Computed values

Compound  Space group  Case  Functional  Nearest-neighbour I–Al distance, charge state 0 [Å]  off-center distance of the I dopant, charge state 0 [Å]
GaAlSb2  P-4m2  I on Sb's site, an ordered alloy  hybrid DFT (HSE06)  2.78  0.08